First-principles data

| Formula | Space group | Case | Functional | ⟨d⟩ from the Sn site to its 3 NNs [Å] |
|---|---|---|---|---|
| trigonal SnGaSrH | P3m1 | with the lattice vectors of SrGaGeH | GGA-PBEsol | 2.543 |